Task: estimate the r2SCAN ΔSCF result for a Ga atom (neighbours O at 1.78, 1.80 and 1.85 Å; H at 1.78 Å; nearest metal Zn at 3.04 Å; 1.78 Å from the defect) at an O vacancy holding one H (charge -1; as H on metal; the missing O was bonded to 1 Ga and 3 Zn; nearest metals Ga at 1.8 Å, Zn at 1.9 Å, Zn at 2.2 Å, Zn at 2.6 Å and Zn at 3.3 Å) in amorphous 1:3:6 indium-gallium-zinc oxide (remark: not checked against measurements; a learned potential made the glass; metals trap two of the electrons, and in HSE06 such forms are almost never as stable as charge +1; without the cell's charged background, about 0.2 eV higher per unit of positive charge).
Answer: ΔBE(Ga 2p) relative to the Ga mean in the defect-free film 0.49 eV

Task: estimate the HSE06 on r2SCAN+rVV10 geometries result for a freestanding Hf0.5Zr0.5O2 membrane with (011) faces and 8 cation layers, derived from the polar oIII polymorph (Pca2_1) (polar axis c, Hf and Zr in alternate planes, with 1 × (O replaced by N on the positive face and O replaced by F on the negative face) per 37 Å² cell) (remark: not checked against measurements; rough, as the bare film leaves this phase).
Answer: energy change from the bare film (per pair of charges put on the faces, taking up HF and NH3 and giving off H2O, negative if favorable) 1.861 eV

Task: estimate the PBE0-D3(BJ) result for the gas-phase reaction Sc(dmap)3 + H2O → Sc(OH)(dmap)2 + Hdmap (dmap: 1-dimethylamino-2-propoxo) (remark: not checked against measurements; the saddle lies below the separated products; the reactants first form a complex; the barrier from the reactants' complex may be much higher).
Answer: one-step barrier height in enthalpy at 298 K with respect to the free reactants -19.8 kJ/mol and activation entropy at 298 K and 1 bar for a single step, relative to separated reactants -173 J/(mol K)

Q: What does PBEsol give for La-doped wurtzite Ga0.75Sc0.25N with La on 4.17% of cation sites (fully relaxed, one Ga34Sc12La2N48 SQS, uniform switching through the layered hexagonal (P6_3/mmc) structure) (remark: the same calculation in r2SCAN+rVV10 missed its lab check; real films switch at far lower fields)?
A: The Ec (intrinsic, max. path slope, forward) is 22.7 MV/cm and the Ec,int from the path's maximum slope, backward direction is 22.8 MV/cm.

Q: What does ωB97M-V//ωB97X-D3(BJ) give for the gas-phase dissociation Ru(CO)4(CNMe)⁻ (in loosely held pieces) → Ru(CO)4⁻ + CNMe (CNMe: methyl isocyanide) (remark: not checked against measurements)?
A: The 0 K dissociation energy is 0.41 eV.

Q: What does transition-state theory on PBEsol with r2SCAN+rVV10's prefactor give for a single Cu adatom at a close-packed step on Cu(100) with Ag in every other edge site (remark: the same calculation in r2SCAN+rVV10 missed its lab check on barriers; the adatom is metastable, as it's lower once it enters or rearranges the surface; the added element's arrangement is assumed; the prefactor is assumed, and may be tenfold off)?
A: The frequency per pathway of exchange descent at the step edge at 25 °C is 8.5e+06 s⁻¹, the frequency per pathway of exchange descent at the step edge at 100 °C is 1.1e+08 s⁻¹, the frequency per pathway of exchange descent at the step edge at 250 °C is 2.3e+09 s⁻¹ and the frequency per pathway of exchange descent at the step edge at 400 °C is 1.2e+10 s⁻¹.

Q: What does DD-r2SCAN give for Sb_Ga in indium gallium zinc oxide in P2/m, No. 10 (ordered cation distribution, stable (not metastable) configuration for each charge state) (remark: not checked against measurements)?
A: The algebraically smallest eigenvalue of Pij, the elastic dipole tensor, in the 0 charge state (positive if the crystal expands) is 8.2 eV, the intermediate eigenvalue of the elastic dipole tensor in charge state 0 (positive for lattice expansion) is 14.8 eV and the elastic dipole tensor, max. principal value (q = 0, > 0 for expansion) is 18.6 eV.

Q: What does transition-state theory on CCSD(T)//ωB97M-V with Lindemann falloff give for the gas-phase reaction SiH3Br → SiH2 + HBr (remark: the same calculation in ωB97M-V missed its lab check on main-group rates; the saddle lies below the separated products)?
A: The log10 of the rate coefficient in s⁻¹ at 300 °C with N2 as bath gas at 100 Pa is -14.3.

Q: What does HSE06-D3(BJ)//r2SCAN+rVV10 give for the reaction Pd* + CO(g) → Pd(CO)* at a top Pd atom (originally bonded to 4 Cl) on α-PdCl2(110) (surface unit cell of 1.55 nm²) (remark: not checked against measurements)?
A: The reaction energy of ligand uptake is -0.03 eV.

Q: What does rev-vdW-DF2 give for CH2CNHC_ads on rhodium (111) (remark: this method missed its lab check)?
A: The formation energy relative to CH4(g), NH3(g) and H2(g) is 3.72 eV.

Q: What does r2SCAN give for a Ga atom (bonded to 4 O; 2.90 Å from the defect) at interstitial H (charge +1; as a hydroxyl; nearest metals Ga at 2.4 Å, Ga at 2.4 Å, Ga at 2.9 Å, Ga at 3.1 Å and Ga at 3.7 Å) in amorphous Ga-Zn oxide (Ga:Zn = 1:1) (remark: not checked against measurements; a learned potential made the glass; without the cell's charged background, about 0.2 eV higher per unit of positive charge; with the core hole its sign may differ)?
A: The initial-state chemical shift of the Ga 1s binding energy from its mean in the defect-free film is -0.07 eV and the initial-state ΔBE(Ga 1s) vs. the same atom without the defect is 0.13 eV.

Task: estimate the ωB97M-V//ωB97X-D3(BJ) result for the gas-phase dissociative electron attachment e⁻ + GeH3(NH2) → GeH2(NH2) + H⁻ (remark: not checked against measurements).
Answer: thermochemical reaction threshold ΔE(0 K) 2.64 eV